* La2S3 (space group Pnma): r2SCAN+rVV10 formation energy -2.54 eV/atom [observed: formation enthalpy = -1184.1 kJ/mol (rhomb, 298 K)]
* trigonal Ra3SrBi2O9 (space group P-3m1, No. 164): r²SCAN formation energy -2.14 eV/atom